DFT results

TaNb5W4Mo2 (I4mm) / BLYP (remark: doubtful: it includes the strain energy of another functional's geometry) / heat of formation: -0.1 eV atom⁻¹